| formula | symmetry | functional | result |
|---|---|---|---|
| Cl4KY | P2/c | r2SCAN+rVV10 | ⟨q_Bader⟩(K) 0.87 e; ⟨q_Bader⟩(Y) 2.18 e; ⟨q_Bader⟩(Cl) -0.76 e |
| GeO6Sc2Zn | R3 | HSE06 | computed E_g^dir 5.33 eV; computed E_g (with SOC) 5.28 eV |
| MgAg3Sn | Cmcm | r²SCAN | Fermi-level DOS including spin-orbit effects 0.27 per eV per atom |
| GeNbPd | Pnma | r²SCAN | ΔE_f -0.52 eV atom⁻¹ |
| BeCl20K8Zr6 | Fm-3m | r2SCAN+rVV10 | electric field gradient V_zz at K -3.31 ×10²¹ V/m²; EFG asymmetry parameter η at the K site 0.00; unsigned quadrupole coupling constant (QCC) of K 4.83 MHz; max. NQR freq. (K) 2.41 MHz; electric field gradient V_zz at Be 0.00 ×10²¹ V/m²; electric field gradient V_zz at Zr -13.7 ×10²¹ V/m² |
| BiRbSe2 | R-3m | r2SCAN shifted to the HSE06 gap with spin–orbit coupling | computed absorption onset relative to the band gap 0.39 eV; direct absorption onset at α = 10 μm⁻¹ 1.83 eV; direct optical absorption coefficient α at λ = 589 nm 19 per μm; ideal solar conversion efficiency of a 0.5 micron thick PV cell without phonon-assisted absorption 21.3 % |
| Ba2Mg7 | R-3m | r²SCAN | density of states at the Fermi energy 0.68 per eV per atom |
| YNi2Cu10 | Fmmm | r²SCAN | ε″ (interband, 0.5 eV) 126; ε″ (interband, 0.75 eV) 63; ε″ (interband, 1 eV) 36; ε″ (interband, 1.25 eV) 26; ε″ (interband, 1.5 eV) 22; ε″ (interband, 2 eV) 17 |
| AuPtSc2 | Amm2 | r²SCAN | ΔE_f -1.07 eV atom⁻¹ |
| Ba2CrS4 | Pnma | r2SCAN+rVV10 | volume 26.1 A^3/atom |
| NiPd4Pt2 | Cmmm | r²SCAN | ⟨q_Bader⟩(Ni) 0.35 e; ⟨q_Bader⟩(Pd) -0.06 e; ⟨q_Bader⟩(Pt) -0.05 e |
| CaNiO4Rh | C2/c | r2SCAN+U | fractional change in magnetic moment per fractional change in volume 0.31; bulk modulus B 110 GPa |